Simulation summary

We ran r2SCAN on HfZrMo4 (F-43m) and found that its crystallographic density Dx is 9.998 g/cm^3, its mean nearest-neighbour (NN) spacing is 2.831 Å, its a-axis lattice constant is 7.572 Å and its mean distance d_avg of the 6 nearest atoms from the Mo site is 2.677 Å. When VFeCoSn (F-43m) is calculated with PBEsol, the crystallographic density Dx is 9.101 g/cm^3, the mean nearest-neighbour (NN) spacing is 2.564 Å, the a-axis lattice constant is 5.921 Å and the mean distance d_avg of the 8 nearest atoms from the Sn site is 2.564 Å. We ran r2SCAN on KCd2InTeSe3 (Cm) and found that its crystallographic density Dx is 4.736 g/cm^3, its mean nearest-neighbour (NN) spacing is 2.698 Å, its a-axis lattice constant is 9.158 Å, its unit cell dimension b is 9.918 Å, its lattice parameter c is 7.138 Å and its β (conventional cell) is 126.5 degrees. When SrPd2Sn2 (I4/mmm) is calculated with r2SCAN, the crystallographic density Dx is 7.471 g/cm^3, the mean nearest-neighbour (NN) spacing is 2.838 Å, the a-axis lattice constant is 4.702 Å, the lattice parameter c is 10.81 Å and the mean distance d_avg of the 4 nearest atoms from the Pd site is 2.652 Å. When Pd3O4 (Cmmm) is calculated with r2SCAN, the crystallographic density Dx is 7.317 g/cm^3, the mean nearest-neighbour (NN) spacing is 2.068 Å, the a-axis lattice constant is 6.447 Å, the unit cell dimension b is 8.731 Å, the lattice parameter c is 3.090 Å and the mean Pd–neighbor distance (6 nearest neighbors) is 2.158 Å. When Hg2OTe (Cm) is calculated with r2SCAN, the crystallographic density Dx is 9.166 g/cm^3, the mean nearest-neighbour (NN) spacing is 2.359 Å, the a-axis lattice constant is 14.17 Å, the unit cell dimension b is 4.226 Å, the lattice parameter c is 6.797 Å and the β (conventional cell) is 104.1 degrees. When Ta3Ni2 (I4/mmm) is calculated with r2SCAN, the crystallographic density Dx is 14.56 g/cm^3, the mean nearest-neighbour (NN) spacing is 2.640 Å, the a-axis lattice constant is 3.153 Å, the lattice parameter c is 15.14 Å and the mean distance d_avg of the 14 nearest atoms from the Ni site is 2.792 Å. We ran r2SCAN on chalcopyrite MgSnP2 and found that its crystallographic density Dx is 3.411 g/cm^3, its mean nearest-neighbour (NN) spacing is 2.525 Å, its a-axis lattice constant is 5.893 Å, its lattice parameter c is 11.49 Å and its mean Sn–neighbor distance (4 nearest neighbors) is 2.519 Å. We ran r2SCAN on BaAuInGe2 (I4mm) and found that its crystallographic density Dx is 8.002 g/cm^3, its mean nearest-neighbour (NN) spacing is 2.850 Å, its a-axis lattice constant is 4.797 Å, its lattice parameter c is 10.72 Å and its mean distance d_avg of the 5 nearest atoms from the In site is 2.809 Å. When Ag2B2STe2Se (C2) is calculated with r2SCAN, the crystallographic density Dx is 6.065 g/cm^3, the mean nearest-neighbour (NN) spacing is 2.222 Å, the a-axis lattice constant is 10.81 Å, the unit cell dimension b is 6.259 Å, the lattice parameter c is 5.612 Å and the β (conventional cell) is 119.5 degrees. When ZrAuIn (P63/mmc) is calculated with r2SCAN, the crystallographic density Dx is 10.90 g/cm^3, the mean nearest-neighbour (NN) spacing is 2.872 Å, the a-axis lattice constant is 4.819 Å, the lattice parameter c is 6.106 Å and the shortest Au nearest-neighbor distance is 2.782 Å. We ran r2SCAN on Ir2SnPb3 (Pn-3m) and found that its crystallographic density Dx is 13.16 g/cm^3, its mean nearest-neighbour (NN) spacing is 2.846 Å, its a-axis lattice constant is 6.572 Å, its mean Sn–neighbor distance (4 nearest neighbors) is 2.846 Å and its mean Pb–neighbor distance (4 nearest neighbors) is 2.846 Å. We ran r2SCAN on pyrite-type ZnS2 and found that its crystallographic density Dx is 4.083 g/cm^3, its mean nearest-neighbour (NN) spacing is 2.218 Å, its a-axis lattice constant is 5.950 Å and its average first-shell bond length around the S site is 2.065 Å. Experimentally, it has a = 5.954 Å (pyrite, synthesized under high pressure). When Y2RuCo3 (R-3m) is calculated with r2SCAN, the crystallographic density Dx is 7.758 g/cm^3, the mean nearest-neighbour (NN) spacing is 2.705 Å, the a-axis lattice constant is 5.201 Å, the lattice parameter c is 12.49 Å and the mean distance d_avg of the 16 nearest atoms from the Y site is 3.063 Å. When Sr3Ag2Cu2P4 (P-3m1) is calculated with PBEsol, the crystallographic density Dx is 5.296 g/cm^3, the mean nearest-neighbour (NN) spacing is 2.544 Å, the a-axis lattice constant is 4.166 Å, the lattice parameter c is 15.22 Å and the mean distance d_avg of the 4 nearest atoms from the Cu site is 2.415 Å. When YHfCu2 (P4/mmm) is calculated with r2SCAN, the crystallographic density Dx is 8.747 g/cm^3, the mean nearest-neighbour (NN) spacing is 2.822 Å, the a-axis lattice constant is 3.336 Å, the lattice parameter c is 6.731 Å and the mean distance d_avg of the 13 nearest atoms from the Cu site is 3.029 Å.